formula & space group & case & functional & remark & result \\
\hline
(001)-oriented Si with an otherwise Cl-saturated 2×1 surface reconstruction & - & reaction P(SiH3)3(g) → P(SiH3)2* + SiH3* (dissociative adsorption) at the two atoms of one dimer (bare Si and bare Si), 2.36 nm² supercell & RPBE//r2SCAN+rVV10 & r2SCAN+rVV10 missed its lab check on barriers & activation barrier (from the adsorbed state) 0.20 eV; transition-state energy (relative to the separated reactants) 0.38 eV; reverse barrier 0.83 eV; overall barrier (largest rise from any state to a later one) 0.38 eV \\
Pd$_{3}$Ta$_{4}$Te$_{16}$ & C2/m & relaxed using the r2SCAN functional, b the shortest axis and a the longest & LAK + Boltzmann transport with a constant mean free path & not checked against measurements; without dispersion, so weakly bound layers or chains may lie too far apart & transverse orbital magnetoresistance Δρ/ρ (averaged over three axes, with field times mean free path at 100 T nm) 2.5 %; transverse orbital magnetoresistance Δρ/ρ (averaged over three axes, with field times mean free path at 1000 T nm) 63 %; longitudinal orbital magnetoresistance Δρ/ρ (averaged over three axes, with field times mean free path at 100 T nm) 1.7 %; longitudinal orbital magnetoresistance Δρ/ρ (averaged over three axes, with field times mean free path at 1000 T nm) 41 % \\
β-phase Ga$_{2}$O$_{3}$ (C2/m) at a doping level of 3.2×10²¹ cm⁻³ (Re substituting for 8.33% of the Ga atoms) & - & neutral dopant in a periodic supercell, site coordinated by 6 O, undoped r2SCAN lattice parameters, without SOC & HSE06 on r2SCAN geometries & not checked against measurements & calculated mean energy of the lowest majority-spin impurity band in the gap (above the valence band edge) 2.88 eV; calculated bottom of the lowest majority-spin impurity band in the gap (above the valence band edge) 2.71 eV; calculated top of the lowest majority-spin impurity band in the gap (above the valence band edge) 3.03 eV; filling of the lowest majority-spin impurity band in the gap 100 %; share on Re of the lowest majority-spin impurity band in the gap 76 %; share on Re's neighbors of the lowest majority-spin impurity band in the gap 16 % \\
β-Ga2O3 & C2/m & Li on Ga's site next to N on O's site, charge +1, spin 1, on the Ga site with 4 O at a mean 1.84 Å and the O site with 3 Ga at a mean 1.91 Å, about C1 symmetry, nucleus: Ga with 4 O at 1.80 to 1.99 Å, 2.74 Å from the atom with the most spin & r2SCAN on HSE06 geometries & - & quadrupole coupling eQVzz/h of ⁶⁹Ga 58.1 MHz; net spin on the atom (in its Voronoi cell) 0.028 electrons \\
C_Hf defect near the interface between amorphous HfO$_{2}$ and the amorphous InGaZn$_{4}$O$_{7}$ beneath it & - & z = 1.2 Å into a-HfO$_{2}$ (z = 0 at interface 1), bonding neighbors: 5 O & TASK & one site in one model; shallow levels aren't counted; includes a wider rearrangement of the stack & stable charge with the Fermi level at the VBM of amorphous InGaZn4O7 2 e; stable charge with the Fermi level at the CBM of amorphous InGaZn4O7 0.00 e \\
the reaction Ir(Cp)* → Ir* + (Cp)* on Ir(100) & - & - & optB88-vdW//rev-vdW-DF2 & the same calculation in rev-vdW-DF2 missed its lab check; DFT didn't follow the whole path & activation barrier from the adsorbed reactant 1.42 eV \\
missing oxygen atom in amorphous In-Sn-Zn oxide with In, Sn and Zn in the atomic ratio 4:1:1 & - & - & HSE06 hybrid DFT & a learned potential made the glass; not checked against measurements & standard deviation over sites of the lowest single-hop barrier (charge +2, the vacancy moves) 0.35 eV \\
dissociative ionization of gaseous SeH(NiPr$_{2}$) to SeH⁺ + NiPr$_{2}$ + 2e⁻ by electron impact & - & - & r2SCAN-D4//ωB97X-D3(BJ) & not checked against measurements & thermochemical threshold energy at 0 K 11.53 eV \\
InAl3P4 & P-43m & Sc on In's site, an ordered alloy & DD-RSH-CAM & - & distance from the Sc atom to its nearest neighbour, P (charge 0) 2.51 Å; displacement of the Sc atom from the lattice site (charge 0) 0.01 Å \\
reaction [Pb(C$_{3}$H$_{4}$N$_{2}$)(H$_{2}$O)$_{3}$]²⁺ + C$_{3}$H$_{4}$N$_{2}$ ⇌ [Pb(C$_{3}$H$_{4}$N$_{2}$)$_{2}$(H$_{2}$O)$_{2}$]²⁺ + H$_{2}$O in aqueous solution & - & ligand, in any protonation state: imidazole & DLPNO-CCSD(T)/CBS//B3LYP-D4 plus ωB97M-V/SMD solvation with no outer waters & the same calculation in ωB97M-V/SMD missed its lab check; the method's mean absolute error on like measurements is 9.5 log units & log10 of the binding constant at 25 °C 1.5 \\
the transition state of the gas-phase addition Mo((CH3)3CN)2Cl2 + H2O → Mo((CH3)3CNH)((CH3)3CN)(OH)Cl2 & - & singlet path & ωB97X-D3(BJ) & - & H-O distance (breaking bond) 1.31 Å; H-O Mayer bond order (breaking bond) 0.41; Mo-O distance (forming bond) 2.20 Å; Mo-O Mayer bond order (forming bond) 0.56; H-N distance (forming bond) 1.22 Å; H-N Mayer bond order (forming bond) 0.47 \\
HCOOH(ads) → HCO(ads) + OH(ads) on Cp-precovered Mo(321) (2.4 (Cp) per nm²) & - & surface cell area 1.67 nm² & harmonic transition-state theory on rev-vdW-DF2 & this method missed its lab check on clean surfaces' barriers; the layer rearranges into a lower form than its reference; the layer has a lower arrangement that the search missed & log10 of the backward rate constant in s⁻¹ (300 °C, per site at unit coverages) -2.8 \\
gaseous Y(NH2)(OEt)2⁻ & - & doublet, anion of: amidodiethoxoyttrium & ωB97X-D3(BJ) & - & Y-N distance 2.198 Å; Y-O distance (center to ligand) 2.067 Å; N-Y-O angle 108 degrees; O-Y-O angle 113 degrees \\
C (carbon) & Fd-3m & In-vacancy complex, in the lowest-lying minimum on its diffusion path & r2SCAN meta-GGA & depends on the cell's size; this method missed its lab check & relaxation volume (charge -2, Fermi level at the valence band top) 11.2 Å³; relaxation volume (charge -2, Fermi level at the conduction band bottom) 9.6 Å³ \\
amorphous multicomponent oxide with In, Ga and Zn cations in a mole ratio of 2:1:2 & - & In atom (bonded to 6 O at 2.04 to 2.30 Å), quenched, defect-free, sample ID 5 & r2SCAN meta-GGA & such values missed their lab check, which had only other elements; a learned potential made the glass & quadrupole coupling C_Q of ¹¹⁵In -145 MHz; field-gradient asymmetry η 0.84 \\
amorphous Ga-Zn mixed oxide with a molar Ga-to-Zn ratio of 1:5 & - & Zn atom (bonded to 4 O; 3.61 Å from the defect) at an O vacancy with one H 2.5 Å away (charge -1; as H on metal; the missing O was bonded to 1 Ga and 3 Zn; the metals nearest to the vacant site are Ga at 1.6 Å, Zn at 1.6 Å, Zn at 1.7 Å, Zn at 2.5 Å and Ga at 3.2 Å) & r2SCAN meta-GGA & such values missed their lab check; a learned potential made the glass; metals trap two of the electrons, and in HSE06 such forms are almost never as stable as charge +1 & quadrupole coupling C_Q of ⁶⁷Zn -22.1 MHz; field-gradient asymmetry η 0.88 \\